Computed values

Cs<sub>2</sub>AgF<sub>4</sub> in Cmce was studied in hybrid DFT (HSE06), where its E<sub>form</sub> equals -2.16 eV per atom.